Simulation summary

Compound, Functional, Interface energy [J/m²]
TaC contact to InP (100), DFT-r2SCAN, 1.09
Fe3Si on 6H-SiC(000-1), DFT-r2SCAN, 2.33
ScCu₂Ga contact to GaN (0001̄), DFT-r2SCAN, -0.05
ErAu contact to 3C-SiC (110), DFT-r2SCAN, 2.00
PtSn contact to F-terminated diamond (111), DFT-r2SCAN, -4.84
Cr3Ga on Si(110), DFT-r2SCAN, 1.05
Nb₄N₅ contact to Ge (111), DFT-r2SCAN, 1.69
ErAu contact to AlP (001), DFT-r2SCAN, 0.15